DFT results

## scission of surface-bound SiH3CH3 into surface-bound CH3 and SiH3 on Mo(110)
optB88-vdW//rev-vdW-DF2 results
remark: not checked against measurements
reaction energy E_rxn, non-interacting separate adsorbates: -0.48 eV

## *CH3NCCH2 + *O → *CH3NCCH + *OH on Ru(10-11)
r²SCAN+rVV10//rev-vdW-DF2 results
remark: not checked against measurements
reaction energy E_rxn, non-interacting separate adsorbates: 0.21 eV